Calculated properties

SnSi2Ge3 in Imm2; GGA-PBE (remark: doubtful); mean electronic relative permittivity 18.66; long-wavelength refractive index (mean over directions) 4.320
Th2SbN2 in I4/mmm, Bi substituting for Sb, under -2% of biaxial strain in the (001) plane, 1 in 5; r²SCAN+SOC (remark: doubtful: it includes the strain energy of another functional's geometry); substitution energy 0.08 eV
ordered Ge0.5Si2.5N4 in I-4, Al substituting for Si (AlSi) (site 1 of 2), 1/10 substitution; GGA-PBEsol; lattice constant a 6.538 Å; lattice constant c 6.570 Å; mean distance from the doped site to its 4 nearest neighbours 1.859 Å; change in volume per atom 1.518 %
AuGaAl in I-4m2, with +4.5% equibiaxial strain applied parallel to (001); rev-vdW-DF2; density of states within about 0.4 eV of the Fermi level 0.298 states/eV per atom
Mg2Zn3O5 in Imm2, Fe substituting for Zn (site 2 of 2), 1 in 9; GGA-PBEsol; lattice constant a 3.232 Å; lattice constant b 16.09 Å; lattice constant c 4.576 Å; mean distance from the doped site to its 4 nearest neighbours 1.957 Å; change in volume per atom 0.336 %
AuIn4 (100) surface in C2/m, film 12.1 angstroms in thickness; GGA-PBEsol; mean distance to the nearest neighbour 2.882 Å; distance between the film's outermost nuclei 11.50 Å; shortest distance between two atoms 2.747 Å
Na2Au2PbGe in Cm; PET-OMat-S (machine-learned potential); bulk modulus 40 GPa
Bi2SbTe3 in P3m1, neutral antisite Sb on the Bi sublattice (SbBi) (site 4 of 4), 36-atom cell, μ_i = μ_i(pure element); PBE+D3(BJ); formation energy 0.05 eV
Si3Ge2Sn in Cm; rSCAN (remark: doubtful: the gap is so narrow that the bands may be inverted); electron effective mass 0.24 m_e
Nb2CN in R-3m; GGA-PBEsol; volume 10.8 Å³/atom
La2CoNi (11-20) surface in R3m, film 4.0 angstroms in thickness; GGA-PBEsol (remark: doubtful: the cell's symmetry or starting geometry may have kept it from a lower structure); density of states within about 0.2 eV of the Fermi level 1.242 states/eV per atom
fcc platinum; LDA; density of states within about 0.4 eV of the Fermi level 1.552 states/eV per atom